LDA predicts that antiperovskite ZnCo$_3$C has a volume per atom of 9.7 Å³/atom.
PET-OMat-S (machine-learned potential) predicts that Nb2CrCo3 [P63/mmc] has a volume per atom of 12.9 Å³/atom.